rev-vdW-DF2 gives the reaction RuO(tmm)* → RuO* + tmm* on Ru(10-11) (tmm: trimethylenemethane) (remark: DFT didn't follow the whole path) a breaking Ru-C bond distance at the TS of 2.33 Å, an abs(ν_imag) at the TS, rigid slab of 129 cm^-1, a Q_ads^TS (Bader, net) of -1.04 e and a zero-point vibrational energy correction to the forward reaction barrier of -0.03 eV.